w-aluminum nitride, (V_{N}–Sc_{Al}) defect complex, charge +2, spin 1/2, about Cs symmetry, nucleus: N with 4 Al at 1.84 to 1.93 Å, 3.55 Å from the atom with the most spin, mean of 2 alike; r2SCAN on HSE06 geometries; ¹⁴N quadrupole coupling constant e²qQ/h 0.65 MHz; spin-up minus spin-down electron count in the atom's Voronoi cell 0.022 electrons